* regular Si-Si bond with added OH near the interface of SiO2 on Si(001) (model 2), 1.9 Å from interface 1 on the Si side: HISS (remark: one site in one model; a lower structure may be missing; not checked against measurements) passivation reaction energy (exothermic negative), exchanging atoms with O₂ and H₂ gas molecules, Fermi level at mid-gap of silicon -3.73 eV, passivation energy with H₂O, releasing 1/2 H₂ (negative if exothermic, Fermi level at Si midgap) -0.97 eV
* Ge dangling bond backed by Ge_2O, with added OH, in the interface region of Al₂O₃ on a Ge(001) substrate, bottom interface Ge(001)/Al₂O₃, no. 2, 0.2 Å on the Ge side: HSE06 (remark: one site in one model; the site was built around H, so may be tight; a lower structure may be missing; the passivant also bonds to other atoms; not checked against measurements) passivation reaction energy (exothermic negative), exchanging atoms with O₂ and H₂ gas molecules, Fermi level at mid-gap of germanium -2.76 eV, passivation energy with H₂O, releasing 1/2 H₂ (negative if exothermic, Fermi level at Ge midgap) -0.15 eV